Computed values

Within LAK on r²SCAN geometries, an O atom (bonded to 1 In, 1 Ga and 1 Zn at 1.83 to 2.16 Å) in low-density amorphous InGaZnO4 (5.53 g/cm³) (non-defective cell, melt-quench realization 7) (remark: such values missed their lab check; a learned potential made the glass) is found to have a C_Q(¹⁷O) of 3.68 MHz.